Computed values

Formula & Space group & System & Functional & Remark & Result & experiment \\
\hline
gaseous ReI5⁺ & - & quartet, rearranged, cation of: rhenium pentaiodide & PBE0-D3(BJ)//ωB97X-D3(BJ) & the doublet is spin-contaminated, so the true gap may differ much; a ground state's spin is unsure & electronic energy of the doublet relative to the quartet 0.00 eV & - \\
BHCl2 adsorbed on Mo(111) & - & - & optB88-vdW//rev-vdW-DF2 & the same calculation in rev-vdW-DF2 missed its lab check & adsorption energy (negative if bound) -2.50 eV; formation energy (against HCl(g), BH3(g) and H2(g)) -4.29 eV & - \\
amorphous In-Zn-O with In:Zn = 1:3 & - & O atom (bonded to 4 Zn; to 1 In and 3 Zn without the defect; 2.98 Å from the defect) at an O vacancy holding one H (charge +1; as H on metal; the missing O was bonded to 1 In and 3 Zn; nearest metals In at 1.9 Å, Zn at 2.0 Å, Zn at 2.0 Å, Zn at 2.3 Å and Zn at 3.4 Å) & r2SCAN & such values missed their lab check; a learned potential made the glass; includes a lasting rearrangement of the glass & quadrupole coupling C_Q of ¹⁷O -2.88 MHz; field-gradient asymmetry η 0.64 & - \\
P63mc ZnO containing 2.6×10²¹ cm⁻³ of Sb_Zn substitutional defects (6.25% of Zn sites) & - & periodic array of neutral dopants, at the undoped r2SCAN lattice, site symmetry 1, no spin-orbit coupling & r2SCAN & not checked against measurements; another form is close in energy, and other methods may prefer it & mean energy of the Sb p level in the conduction band (above the valence band edge) 3.99 eV; bottom of the Sb p level in the conduction band (above the valence band edge) 3.03 eV; top of the Sb p level in the conduction band (above the valence band edge) 5.42 eV; filling of the Sb p level in the conduction band 0.0 %; share on Sb of the Sb p level in the conduction band 35 % & - \\
wurtzite GaN containing 8.33 at.% yttrium relative to total cations & - & (0001) film, ε$_{xx}$ = ε$_{yy}$ = +1%, single SQS cell (Ga$_{44}$Y$_{4}$N$_{48}$) & r2SCAN+rVV10 & not checked against measurements & static permittivity perpendicular to c (at fixed strain) 10.41; static permittivity along c (at fixed strain) 11.82 & - \\
bilayer WS$_{2}$ (0° twist, sliding from AbA BcB to AbA CaC) & - & biaxially strained by -1%, stacking written from the bottom layer up, anion sites capitalized & rev-vdW-DF2 & not checked against measurements; sensitive to the choice of valence shells & interlayer binding energy 22.43 meV/Å²; sliding barrier 14.72 meV per unit cell; sliding barrier per area 1.725 meV/Å²; peak interlayer shear stress 483 MPa & - \\
gaseous Ru(O2CH)2⁺ & - & cation of: bis(formato)ruthenium & ωB97M-V//ωB97X-D3(BJ) & - & ground-state spin multiplicity 4 & - \\
one Pb atom on unsupported monolayer h-BN with one missing N atom & - & adsorption site on approach from below & r2SCAN+rVV10 & - & Bader charge of Pb 0.14 e; Hirshfeld moment of Pb 0.47 μB; net spin moment 1 μB; shortest Pb-B distance 2.35 Å & - \\
an adatom of Bi on free-standing monolayer 1T-ZrS2 & - & - & r2SCAN+rVV10 + spin-orbit coupling & its spin or shape changed in this method; such values missed their lab check & transition level above valence band (+2/+1) 0.40 eV; transition level below conduction band (+2/+1) 1.10 eV; transition level relative to the vacuum level (+2/+1) -6.36 eV; transition level above valence band (+1/0) 1.28 eV; transition level below conduction band (+1/0) 0.22 eV; transition level relative to the vacuum level (+1/0) -5.48 eV & - \\
hydrogen-terminated 4H-SiC(0001) with one Si-H bond per top-layer Si atom & - & etch step (*C)3SiH + F2(g) → (*C)2SiHF + *CF (F2 breaking the Si-C back bond), 0.98 nm² slab model & r2SCAN+rVV10 & a ligand bridges two atoms, which the equation doesn't show; on the hexagonally stacked one of this polytype's two terraces & length of the new Si-F bond in the product 1.62 Å; length of the new C-F bond in the product 1.47 Å & - \\
gas-phase ion-pair formation e⁻ + Ni(OH)(acac) → Ni(OH)⁺ + acac⁻ + e⁻ & - & acac: acetylacetonato & PBE0-D3(BJ)//ωB97X-D3(BJ) & not checked against measurements & thermochemical threshold energy at 0 K 9.81 eV & - \\
baddeleyite (zirconium(IV) oxide) & - & Zr-site vacancy, net magnetization 1 μB (q = -3), 0 μB (q = -4) & HISS & one charge is never the lowest (negative U); this method missed its lab check & transition level above valence band (-3/-4) 2.37 eV; transition level below conduction band (-3/-4) 3.76 eV & - \\
bare Cu(100) surface & - & ordered monolayer of the phosphonic acid C10H6F17O3P (R-PO(OH)2 → RPO3H* + ½ H2, R = 1H,1H,2H,2H-perfluorodecyl) & rev-vdW-DF2 & not checked against measurements; a small difference, which magnifies errors & reaction energy per added molecule (on going from 2.25 to 2.63 per nm², negative if favourable) -3.0 eV; reaction energy per added molecule (on going from 2.63 to 3.16 per nm², negative if favourable) -1.4 eV & - \\
aqueous oxidation of the Ge-Si bond of GeH-Si at a corner of a ten-atom cage cut from silicon and capped with H, as on a (111) face, with Si elsewhere (a cluster model of SiGe) by peracetic acid & - & explicit solvation by 3 further H2O, 1 mol/L etchant, a pathway other than the lowest identified, oxidation proceeding in one step & PBE0-D3(BJ)/SMD//B3LYP-D4 & this method missed its lab check; ωB97M-V's barriers for Ge and SiGe are far above those from measured etch rates & Gibbs energy barrier at 25 °C (largest rise from the reactants or any minimum reached first) 101.4 kJ/mol & - \\
underdense amorphous InGaZnO$_{4}$ of density 4.75 g/cm³ & - & In atom (neighbours O at 2.06, 2.12, 2.14 and 2.16 Å; nearest metal Zn at 2.89 Å; 1.74 Å from the defect) with the most spin in its sphere at an O vacancy (charge +1; the missing O was bonded to 1 In, 1 Ga and 1 Zn; nearest metals In at 1.7 Å, Zn at 1.9 Å, Ga at 2.7 Å, Zn at 2.9 Å and Zn at 3.6 Å) & HSE06 on r2SCAN geometries & not checked against measurements; a learned potential made the glass; this method's Ga and In couplings were 30 to 70% too small in two measured radicals; the isotropic part lacks core polarization; this form is never the stable one in HSE06 & isotropic ¹¹⁵In hyperfine coupling 2356 MHz; principal ¹¹⁵In hyperfine value (smallest in size) 2269 MHz; principal ¹¹⁵In hyperfine value (middle in size) 2276 MHz; principal ¹¹⁵In hyperfine value (largest in size) 2524 MHz & - \\
BH2OC(CH3)(CHC(CH3)(O)) adsorbed on Ir(211) & - & - & detailed balance with unit sticking on optB88-vdW//rev-vdW-DF2 & the same calculation in rev-vdW-DF2 missed its lab check on binding energies; a bond is so stretched that an adsorbate may be little more than its pieces; some starts fell apart, so it may be short-lived & log10 of the desorption rate constant in s⁻¹ (200 °C) -9.8; log10 of the desorption rate constant in s⁻¹ (300 °C) -4.9; log10 of the desorption rate constant in s⁻¹ (400 °C) -1.5 & - \\
amorphous SiO$_{2}$ with 4.1 OH/nm² & - & reaction O-[C3H9Si]* + AlMe2(OiPr) → O-AlMe(OiPr)* + [C3H9Si]Me (AlMe2(OiPr) = isopropoxodimethylaluminium) at a full inhibitor layer of (dimethylamino)trimethylsilane (bound by SiMe3(NMe2) + H* → SiC3H9* + C2H7N; 2.8 per nm²), less one molecule per cell,, 1.45 nm² supercell, gas pressure 10 Pa & transition-state theory on HSE06-D3(BJ)//r2SCAN+rVV10 & not checked against measurements; one patch of a glass that a learned potential made; the slab has a lower form; with estimated vibrations & log10 of the rate constant of the reaction from the adsorbed state in s⁻¹ (250 °C) -4.7 & - \\
Li atom dissolved interstitially in amorphous Ta$_{3}$N$_{5}$ & - & +1 charge state, average over supercells & r2SCAN & a learned potential made the glass & Bader charge of Li (at the transition state of migration) 0.86 e; net spin moment (at the transition state of migration) 0 μB; distance from Li to its nearest atom (at the transition state of migration) 1.86 Å; strain energy of the glass (at the transition state of migration) 0.85 eV & - \\
clean Ru(0001) surface & - & surface Ru atom (bonded to 9 Ru, and to W of the adsorbate; 0.1 Å below the adsorbate-free surface's top heavy atom) beside intact adsorbed WCl5, surface coverage 0.99 nm⁻² & r2SCAN on r2SCAN+rVV10 geometries & at best metastable, as a reacted form is lower & Bader charge of Ru (ground state) -0.07 e; Bader charge of Ru (with the core hole, counting its charge) -0.36 e; local spin moment of Ru (ground state) -0.11 μB; local spin moment of Ru (with the core hole) -0.02 μB & - \\
polar orthorhombic (Pca21) HfO2 with Te on 12.5% of the cation sites & - & stress-free, one quasi-random Hf28Te4O64 cell & LDA & not checked against measurements & mean optical permittivity 5.50 & - \\
Co & P63/mmc & (0001) surface, unreconstructed & PBEsol & not checked against measurements & surface energy 2.5 J/m2 & Co (phase not stated): mean surface energy = 1.95 J/m² (at melting point) \\
a-Al$_{2}$O$_{3}$ with an areal fluorine density of 7.2×10¹⁴ cm⁻² & - & reaction AlH* + F* + SiH4(g) → AlH2* + SiH3F(g) at a top Al atom (originally bonded to 2 O and 2 F), A = 1.11 nm² per surface cell & rev-vdW-DF2//r2SCAN+rVV10 & not checked against measurements; a state may be metastable; one patch of a glass that a learned potential made; the surface is metastable, as it has a lower form & reaction energy of the ligand's uptake 0.96 eV & - \\
gas-phase dissociation GeCl2(thf) → GeCl(thf) + Cl & - & thf: tetrahydrofuran & ωB97M-V//ωB97X-D3(BJ) & not checked against measurements & bond dissociation energy at 0 K 4.17 eV & - \\
gas-phase reaction [Lu(NMe2)3]2 → 2 Lu(NMe2)3 & - & - & a collision-limit estimate on ωB97M-V//PBE0-D3(BJ) & not checked against measurements & log10 of an upper bound on the high-pressure rate constant in s⁻¹ (200 °C) -11.2; log10 of an upper bound on the high-pressure rate constant in s⁻¹ (300 °C) -5.8; log10 of an upper bound on the high-pressure rate constant in s⁻¹ (400 °C) -2.1 & - \\
columbium & Im$\bar{3}$m & freestanding 0.48-nm-thick (111)-oriented thin film, 5-layer slab & PBEsol on rescaled r2SCAN geometries & - & density of states at the Fermi level 0.970 states/(eV atom) & - \\
gas-phase negative ion formation via e⁻ + WS$_{2}$ → WS + S⁻ & - & - & PBE0-D3(BJ)//ωB97X-D3(BJ) & not checked against measurements; a ground state's spin is unsure & thermochemical threshold energy at 0 K 3.31 eV & - \\
orthorhombic Pca2_1 Hf$_{0.5}$Zr$_{0.5}$O$_{2}$ with Gd and Sc on 3.12% and 3.12% of the cation sites and compensating V_O on 1.56% of the O sites & - & fully relaxed Hf$_{15}$Zr$_{15}$GdScO$_{63}$ supercell, one special quasi-random structure & HSE06 on r2SCAN+rVV10 geometries & not checked against measurements; 4f levels left out & calculated band gap (counting any defect levels) 4.8 eV & - \\
bare W(110) & - & 1,2-ethanedithiol adsorbed, 1.13 nm² cell & optB88-vdW//r2SCAN+rVV10 & not checked against measurements & molecular adsorption energy (negative if bound) -2.54 eV & - \\
amorphous In-Ga-O with In:Ga = 3:1 & - & O atom (bonded to 2 In and 1 Ga at 1.83 to 2.15 Å), sample 3, generated by quenching, no defect introduced & LAK on r2SCAN geometries & such values missed their lab check; a learned potential made the glass & quadrupole coupling C_Q of ¹⁷O 4.14 MHz & - \\
TiO$_{2}$ in the rutile structure with Si occupying 1 of the Ti sites in 8 formula units & - & (110) film at +2% biaxial strain, space group C2, the ideal rutile cell's axes a ≤ b, single domain at 0 K and fixed strain & r2SCAN+rVV10 with PBEsol's Born charges and ε∞ & this method missed its lab check; functionals disagree on how polar it is; for one orientation of the dopants; the cell is polar, so this may be a frozen ferroelectric's response; undoped rutile TiO2 comes out much too soft & mean static permittivity 183; static permittivity normal to the film 100; static permittivity along a 110; static permittivity along b 110; static permittivity along c 329 & - \\
non-crystalline Zr$_{2}$Al$_{2}$O$_{7}$ & - & reaction Zr-O + H2O → Zr-OH + H-O of one molecule with one Zr-O bond, attack on Zr bonded to 8 O, cleaving one typical 2.06 Å bond to O that links 3 Zr, at 111° and 121° to that bond & rev-vdW-DF2 on r2SCAN+rVV10 geometries & the same calculation in r2SCAN+rVV10 missed its lab check on reaction energies; a learned potential made the glass; other bonds change too; the search is unsure in glasses with a metal; the attacked bond doesn't fully break & reaction energy (from the free gas and the empty glass, negative if favourable) 1.62 eV & - \\
gas-phase dissociative electron attachment e⁻ + InMe2(NSi2H6) → InMe2 + NSi2H6⁻ & - & - & CCSD(T)//ωB97X-D3(BJ) & not checked against measurements & thermochemical threshold energy at 0 K 0.79 eV & - \\